{"compound": "MnGa2Se4", "space_group": "I-4", "system": "Ge substituting for Ga (site 2 of 2), 10% Ge", "method": "DFT (PBEsol)", "net spin magnetic moment per cell [Bohr magnetons]": 24, "max. atomic spin moment ms [Bohr magnetons]": 4.180}
{"compound": "Cd6Te5Se", "space_group": "I222", "method": "bond-order (force field)", "remark": "doubtful: it relaxed to a cell whose proportions differ from the given one's by over 8%", "speed of sound (shear waves, polycrystal) [km s⁻¹]": 1.597, "Debye temperature from elastic constants [K]": 174.3}
{"compound": "Ti-Pt-Co-Cu compound Ti2Pt2CoCu3", "space_group": "Pm", "method": "PET-OMat-S (machine-learned potential)", "speed of sound (shear waves, polycrystal) [km s⁻¹]": 2.439, "Debye temperature from elastic constants [K]": 341.4}
{"compound": "Zr-Ta compound ZrTa2", "space_group": "P63/mmc", "system": "(10-10)-oriented surface, 9.6 Å film", "method": "HISS", "remark": "doubtful: it includes the strain energy of another functional's geometry", "surface energy γ [J m-2]": 2.04}
{"compound": "barium cobaltate", "space_group": "Cmcm", "system": "(100)-oriented surface, 5.7 Å film", "method": "r2SCAN meta-GGA", "average nearest-neighbor distance [Å]": 1.971, "slab thickness d between the centres of the outermost atoms [Å]": 4.643, "shortest interatomic distance [Å]": 1.810}
{"compound": "Ni-Bi compound NiBi4", "space_group": "P4/nbm", "system": "(101)-oriented surface, 9.0 Å film", "method": "v2-sregTM", "E_vac − EF [eV]": 4.00}
{"compound": "scandium rhodium aluminum silicide (Sc3RhAl3Si2)", "space_group": "P-62m", "system": "(10-10)-oriented surface, 5.7 Å film", "method": "DFT (PBEsol)", "E_vac − EF [eV]": 3.60}
{"compound": "Sn5Ge5Si2", "space_group": "Pm", "system": "Bi on the Ge site (next to 1 Ge and 3 Sn), 1 in 10", "method": "PET-OMat-S (machine-learned potential)", "energy of substitution [eV]": 0.63}